Simulation summary

[DFT-r2SCAN] Pt26La9B10 (I4/mmm, tetragonal), (001) surface: surface energy per unit area = 1.27 J/m²
[r2SCAN+rVV10] HfTa3 (Fm-3m), (331) surface: surface energy per unit area = 2.70 J/m²